DFT results

Task: estimate the r²SCAN+rVV10 result for the ScSb3O6 (0 0 1) surface (No. 4).
Answer: surface energy γ 0.35 J m-2

Q: What does DFT (r2SCAN) give for the (0001) surface of Mg3Ta6O11 (P-3m1) (remark: may be polar)?
A: The surface energy γ is 1.59 J m-2.